First-principles data

## amorphous InGaZnO4 cooled from the melt at 270 K/ps, O atom (bonded to 2 In and 1 Ga; 3.08 Å from the defect) at an O vacancy (charge +2; the missing O was bonded to 1 In, 1 Ga and 2 Zn; nearest metals In at 2.4 Å, Zn at 2.4 Å, Ga at 2.6 Å, Zn at 3.0 Å and Zn at 3.2 Å)
HSE06 on r²SCAN geometries results
remark: such values missed their lab check; a learned potential made the glass
¹⁷O NMR quadrupolar coupling parameter C_Q: 4.99 MHz

## amorphous mixed oxide of indium, gallium and zinc in the atomic proportions 2:1:3, O atom (bonded to 2 In, 1 Ga and 1 Zn; to 1 Ga and 2 Zn without the defect; 3.49 Å from the defect) at an O vacancy (charge 0; the missing O was bonded to 1 In, 1 Ga and 2 Zn; nearest metals Ga at 1.7 Å, In at 1.9 Å, Zn at 2.0 Å, Zn at 2.6 Å and Ga at 2.8 Å)
HSE06 on r²SCAN geometries results
remark: such values missed their lab check; a learned potential made the glass; it may ionize in a larger cell
¹⁷O NMR quadrupolar coupling parameter C_Q: -2.52 MHz

## amorphous In-Ga-Zn oxide (In:Ga:Zn = 4:2:3), O atom (bonded to 3 In and 1 Zn; 3.88 Å from the defect) at interstitial H (charge -1; as a hydroxyl; nearest metals In at 2.4 Å, In at 2.5 Å, Ga at 2.9 Å, Ga at 2.9 Å and In at 3.1 Å)
HSE06 on r²SCAN geometries results
remark: such values missed their lab check; a learned potential made the glass; it may ionize in a larger cell; metals trap two of the electrons, and in HSE06 such forms are almost never as stable as charge +1; includes a lasting rearrangement of the glass
¹⁷O NMR quadrupolar coupling parameter C_Q: -2.37 MHz

## amorphous mixed oxide of indium, gallium and zinc in the atomic proportions 3:1:2, O atom (bonded to 2 In and 2 Zn; 3.12 Å from the defect) at interstitial H (charge +1; as a hydroxyl; nearest metals Zn at 2.4 Å, In at 2.5 Å, Ga at 2.6 Å, Ga at 2.9 Å and In at 2.9 Å)
r2SCAN meta-GGA results
remark: such values missed their lab check; a learned potential made the glass; includes a lasting rearrangement of the glass
¹⁷O NMR quadrupolar coupling parameter C_Q: 3.76 MHz
ηQ: 0.46